Crystal & Symmetry & Case & Functional & Result \\
\hline
LiCaCu4 & Cmmm, #65 & zirconium dopant on a calcium site (Zr_Ca), 25% zirconium, +0.5% biaxial epitaxial strain on (100), i.e. {11-20} referred to the hexagonal parent cell & r²SCAN & density of states within about 0.4 eV of the Fermi level 0.464 states/eV per atom \\
1T-HfS2 & P-3m1 & sheet, 1 layer & HSE06@PBE & theoretical smallest direct gap 3.162 eV \\
ScHgGaO4 & R3m, #160 & - & LDA & mean electron mass 0.29 m_e \\
(010) PtGe2 surface & Pnnm, #58 & 12.4 Å thick & LDA & work function 4.82 eV \\